Computed values

* CoO2 (C2/m), (001) surface, ending in O over Co, from the bulk band edges: r2SCAN+U+rVV10 IP 8.52 eV
* CeTeCl (Pnma), (100) surface, outermost layer Te, subsurface Cl, from the bulk band edges: r2SCAN+rVV10 EA 4.78 eV
* Ga4SnSb2Se (I-42m), (110) surface, outermost layer half a layer of Ga2Sb2, subsurface Ga2SnSe, from the bulk band edges: r2SCAN+rVV10 IP 4.89 eV
* C49 TiSi2 (Cmcm), dilute Au solute: r2SCAN (remark: it replaces Si; with a chemical potential of -0.05 eV for the replaced atom) solution energy E_sol (elemental solute reference) 0.19 eV